Simulation summary

We ran DFT (r2SCAN) on InTa3O9 (space group P21/m) and found that its max. principal κ_L (300 K, BTE, r2SCAN) is 3.98 W/(m K).

When tetragonal ordered Cd0.2Zn0.8S (space group I-4, no. 82) (temperature: 300) is calculated with DFT (r2SCAN), the max. principal κ_L (300 K, BTE, r2SCAN) is 14.10 W/(m K), the isotropic average of the lattice thermal conductivity tensor at 300 K without isotopic disorder (phonon Boltzmann equation, r2SCAN meta-GGA) is 14.28 W/(m K), the τ_4ph⁻¹/τ_tot⁻¹ for heat-carrying modes (r2SCAN-BTE, T = 300 K) is 15.9 %, the mean free path above which phonons carry half of the heat at 300 K (Boltzmann transport, r²SCAN) is 274.3 nm, the κ_ph,a (300 K, r2SCAN BTE) is 14.10 W/(m K) and the κ_ph(300 K) parallel to b from the Peierls–Boltzmann equation at the r²SCAN level is 14.10 W/(m K).

We ran r2SCAN+rVV10 on orthorhombic Ba3ThSe7 (space group Imm2, no. 44) and found that its max. principal κ_L (300 K, BTE, r2SCAN) is 1.76 W/(m K).

When monoclinic CdSnSbP (space group Cc, no. 9) is calculated with r2SCAN+rVV10, the max. principal κ_L (300 K, BTE, r2SCAN) is 6.65 W/(m K).

We ran DFT (r2SCAN) on monoclinic HgZn2S3 (space group Cc, no. 9) and found that its max. principal κ_L (300 K, BTE, r2SCAN) is 2.49 W/(m K).

When monoclinic AcSiSe3 (space group P2_1/c, no. 14) is calculated with DFT (r2SCAN), the max. principal κ_L (300 K, BTE, r2SCAN) is 1.47 W/(m K).

When tetragonal Cd4TeSeS2 (space group I-4, no. 82) (temperature: 300) is calculated with r2SCAN+rVV10, the max. principal κ_L (300 K, BTE, r2SCAN) is 4.12 W/(m K), the isotropic average of the lattice thermal conductivity tensor at 300 K without isotopic disorder (phonon Boltzmann equation, r2SCAN meta-GGA) is 4.12 W/(m K), the τ_4ph⁻¹/τ_tot⁻¹ for heat-carrying modes (r2SCAN-BTE, T = 300 K) is 25.5 %, the mean free path above which phonons carry half of the heat at 300 K (Boltzmann transport, r²SCAN) is 156.0 nm, the κ_ph,a (300 K, r2SCAN BTE) is 4.12 W/(m K) and the κ_ph(300 K) parallel to b from the Peierls–Boltzmann equation at the r²SCAN level is 4.12 W/(m K).

When spinel MgSc2S4 is calculated with DFT (r2SCAN), the max. principal κ_L (300 K, BTE, r2SCAN) is 10.37 W/(m K) and the κ_L(isotopically pure)/κ_L(natural) − 1 (r2SCAN, 300 K) is 0.61 %.